Computed values

When a Si vacancy near the interface of nitrided SiO2 on the polar faces of 4H-SiC (3.2 Å into the 4H-SiC from interface 1, the Si face, (0001), of 4H-SiC against nitrided SiO2) is calculated with r2SCAN (remark: one site in one model; the same calculation in HSE06 missed its lab check), the transition level above valence band of 4H-SiC (-2/-3) is 2.41 eV.